Crystal	Case	Theory	Remark	ΔE_ads (negative means binding) [eV]
benzaldehyde adsorbed on α-cristobalite SiO2(101) with 4.9 single silanols per nm²	molecular adsorption, coverage 0.61 nm⁻²	r2SCAN+rVV10	this method missed its lab check	-0.90